With DFT (r2SCAN), we obtain for a (101)-oriented surface of Mo$_{4}$Rh$_{5}$Zn (P4/mmm) (8.1 Å thick film) a work function Φ of 4.24 eV.